First-principles data

1. Cl-covered diamond(100) at 7.9 Cl atoms/nm², starting from the clean (2×1) symmetric-dimer surface, 1.01 nm² cell: RPBE//r²SCAN+rVV10 (remark: r2SCAN+rVV10 missed its lab check on level shifts; r2SCAN+rVV10's magnetism here may be an artefact) change in vacuum level on surface modification, aligned to the potential in the slab interior 0.09 eV
2. Cl-substituted OH/Si(111) (one OH atop each outermost Si, 7.8 OH per nm² replaced), 1.15 nm² cell: RPBE//r²SCAN+rVV10 (remark: r2SCAN+rVV10 missed its lab check on level shifts) change in vacuum level on surface modification, aligned to the potential in the slab interior 1.41 eV
3. initially bare tetragonal SrTiO3(001), TiO2-ended, after adsorbing 7.4 HCl per nm², 1.21 nm² cell: rev-vdW-DF2//r²SCAN+rVV10 (remark: a rebuilt layer, which a real surface needn't reach) change in vacuum level on surface modification, aligned to the potential in the slab interior 0.81 eV